Computed values

DFT-PBEsol gives Ba2AgO4 (space group I4/mmm) (remark: doubtful) a resistivity from phonons at 300 K (along c) of 2361 μΩ cm.